DFT results

Calculations on orthorhombic Cs2Rh2NiS4 (Cmme) with HSE yield a calculated energy gap of 0.65 eV. Calculations on monoclinic LaTlInYSe4 (P2/m) with r²SCAN yield a mh* (harmonic average over directions) of 0.295 m_0. Calculations on tetragonal RuAg7 (I4/mmm) with GGA-PBEsol yield an average volume per atom of 16.2 A^3/atom. With rev-vdW-DF2, we obtain for HfO3 (Cmcm) (+1% biaxial strain in the (010) plane) a strong optical absorption onset E_onset at 10 μm⁻¹ of 5.604 eV, a reflectance at 589 nm of 12.91 %, a n(589 nm) of 2.122, an extinction coefficient at 589 nm of 0.000, a n(193 nm) of 2.925 and an extinction coefficient at 193 nm of 0.562. With HSE, we obtain for monoclinic HfTiZr2O2 (Pm) (Pm-ordered, unlike-pair fraction 46%) a density of states within about 0.4 eV of the Fermi energy of 0.252 states/eV per atom. Experiment gives Sr(La0.5Ta0.5)O3 (alloy, P21/c) a static permittivity of 27.1 (ceramic, at 8.4 GHz). Calculations on rhombohedral Sr2LaTaO6 (R-3) with GGA-PBEsol yield a static dielectric constant ε0 of 41.6. With r2SCAN+D3(BJ)-ATM+SOC, we obtain for Al5N3As2 (C2) a formation energy per atom of -0.96 eV atom⁻¹. With HSE, we obtain for monoclinic BaTa2Se2S4 (Cm) (pressure: 0.5 GPa) an average volume per atom of 27.6 A^3/atom. With PET-OMAD-S (machine-learned potential), we obtain for cubic Cu4GeSb3 (Pm-3m) a lowest q = 0 optical phonon frequency ν_opt (minus sign if imaginary) of -38.61 cm-1. Calculations on K2Ag (P6/mmm) with r²SCAN yield a formation energy per atom of 0.22 eV atom⁻¹. Calculations on orthorhombic MgSc3C (Cmmm) with r²SCAN yield a formation energy per atom of -0.42 eV atom⁻¹. With PET-MAD-S 1.6 (machine-learned potential), we obtain for orthorhombic Si4CSn3 (Pmm2) a G_VRH of 34.48 GPa, a Young's modulus (Voigt–Reuss–Hill average) of 88.94 GPa, a ν_VRH of 0.290, a polycrystalline longitudinal elastic wave velocity vl of 5.069 km/s, an aggregate shear-wave velocity VS of 2.757 km/s and a θD from the mean sound velocity of 326.9 K. With r²SCAN, we obtain for monoclinic ordered LaZn1.5Hg2.5 (C2) a formation energy per atom of -0.35 eV atom⁻¹. With N12, we obtain for TiV3Co4Ge4 (Pm) a formation energy per atom of -0.59 eV atom⁻¹. Calculations on monoclinic C10H10Br6IN2P (C2/m) with r2SCAN+D4 yield an average volume per atom of 16.2 A^3/atom. With HSE, we obtain for cubic Sc3GaO (Pm-3m) a formation energy per atom of -1.56 eV atom⁻¹.